Computed values

formula & space group & system & method & V/N [Å³/atom] \\
\hline
caesium hexachloroantimonate & R-3, No. 148 & -2.4% biaxial strain in the (0001) plane & GGA-PBEsol & 29.0 \\
Mg2NiO3 & P-3m1 & - & MACE-MPA-0 (machine-learned potential) & 9.7 \\